Simulation summary

Formula & Space group & Theory & Remark & ΔEf [eV/atom] \\
\hline
orthorhombic Pd3Ge & Pnma, No. 62 & HSE & doubtful: it includes the strain energy of another functional's geometry & -0.6 \\
orthorhombic Gd2B3C2 & Cmmm, No. 65 & r²SCAN & - & -0.6 \\
TiMoGe4 & F222 & HSE & doubtful: it includes the strain energy of another functional's geometry & -0.3 \\
Pt4S3Se5 & Pm & vdW-DF-cx & doubtful: it includes the strain energy of another functional's geometry & -0.4 \\
tetragonal InPO4 & I-4, No. 82 & HSE & doubtful: it includes the strain energy of another functional's geometry & -2.1 \\
HfTiAu2 & C2/m & LDA & doubtful: it includes the strain energy of another functional's geometry & -0.4 \\
cubic AlCoRuTi & F-43m, No. 216 & GGA-PBEsol & - & -0.7 \\
In4Sc2Ag5Pd & I4mm & MACE-MPA-0 (machine-learned potential) & doubtful: it relaxed to a cell whose proportions differ from the given one's by over 8% & -0.2 \\